Crystal; Symmetry; Theory; Formation enthalpy [eV per atom]
ordered Zn₀.₁₂₅Cd₀.₃₇₅Hg₀.₅Te; #8; PET-OMAD-S (machine-learned potential); -0.25
Nb2Si; I4/mcm; mBEEF; -0.55